DFT results

formula & space group & system & theory & net spin moment of the cell [μB] & largest spin moment on one atom [μB] \\
\hline
GaAlP2 & P3m1 & neutral P vacancy (next to 3 Al and 1 Ga), 36-atom cell & DFT-PBEsol & 0.924 & 0.137 \\